DFT results

rVV10 gives monoclinic C14H24N2NiO15P4 in #15 (remark: without LO-TO splitting) a highest zone-center phonon of 3300 cm⁻¹.
PET-OMat-S+D3(BJ) (machine-learned potential) predicts that trigonal In7GaN5As3 in #156 (remark: without LO-TO splitting) has a highest zone-center phonon of 545 cm⁻¹.
r²SCAN predicts that rhombohedral Li2InBiBr6 in #148 (remark: without LO-TO splitting) has a highest zone-center phonon of 242 cm⁻¹.
PET-OMat-S (machine-learned potential) gives rhombohedral AlB6P7 in #146 (remark: without LO-TO splitting) a highest zone-center phonon of 756 cm⁻¹.
rVV10 predicts that trigonal WPtS3Se in #156 (remark: without LO-TO splitting) has a highest zone-center phonon of 330 cm⁻¹.
PET-OMAD-S+D3(BJ) (machine-learned potential) predicts that triclinic Ag2Zn2AlGaS6 in #1 (remark: without LO-TO splitting) has a highest zone-center phonon of 481 cm⁻¹.
SevenNet-0 (machine-learned potential) gives TiRhCoPb in F-43m (remark: not the ground state; without LO-TO splitting) a highest zone-center phonon of 158 cm⁻¹.
SevenNet-0 (machine-learned potential) gives La2NiCu in Fm-3m (remark: without LO-TO splitting) a highest zone-center phonon of 91 cm⁻¹.
PET-MAD-S 1.6 (machine-learned potential) predicts that tetragonal NbZn2Ge in #123 (remark: without LO-TO splitting) has a highest zone-center phonon of 237 cm⁻¹.
PBEsol gives orthorhombic InAl3AsSb3 in #38 (remark: without LO-TO splitting) a highest zone-center phonon of 338 cm⁻¹.
r²SCAN predicts that half-Heusler MgCuSb (+1.5% biaxial strain in the (001) plane) (remark: without LO-TO splitting) has a highest zone-center phonon of 220 cm⁻¹.
PBEsol predicts that tetragonal MgCd2HgS4 in #121 (remark: without LO-TO splitting) has a highest zone-center phonon of 344 cm⁻¹.
HSE06 predicts that tetragonal SrLi4Ge3 in #123 (remark: without LO-TO splitting) has a highest zone-center phonon of 362 cm⁻¹.
rVV10 gives monoclinic NbHfPt2Te8 in #12 (remark: without LO-TO splitting) a highest zone-center phonon of 198 cm⁻¹.
PET-OMat-S (machine-learned potential) gives CuSn2Te3 in Immm (remark: without LO-TO splitting) a highest zone-center phonon of 116 cm⁻¹.
PET-OMat-S (machine-learned potential) gives orthorhombic La2PtNi in #26 (remark: without LO-TO splitting) a highest zone-center phonon of 125 cm⁻¹.
PET-MAD-S 1.6 (machine-learned potential) predicts that rhombohedral Zn3N2 in #167 (remark: without LO-TO splitting) has a highest zone-center phonon of 543 cm⁻¹.
PET-MAD-S 1.6 (machine-learned potential) gives BaZnCd6 in P4/mmm (remark: without LO-TO splitting) a highest zone-center phonon of 149 cm⁻¹.
CHGNet 0.3.0 (machine-learned potential) gives trigonal Ca3SrNb2O9 in #164 (remark: without LO-TO splitting) a highest zone-center phonon of 861 cm⁻¹.
PBEsol gives BaRu3Cu2 in P6/mmm (remark: without LO-TO splitting) a highest zone-center phonon of 258 cm⁻¹.
PBEsol predicts that cubic CrMn2Pd in #225 (remark: doubtful; without LO-TO splitting) has a highest zone-center phonon of 232 cm⁻¹.
PBEsol gives orthorhombic Fe2Rh5Si in #55 (remark: without LO-TO splitting) a highest zone-center phonon of 361 cm⁻¹.
PBEsol predicts that monoclinic HfZrW2C4 in #10 (remark: without LO-TO splitting) has a highest zone-center phonon of 694 cm⁻¹.
rev-vdW-DF2 gives Ir2PtAl3 in P4/mmm (remark: without LO-TO splitting) a highest zone-center phonon of 402 cm⁻¹.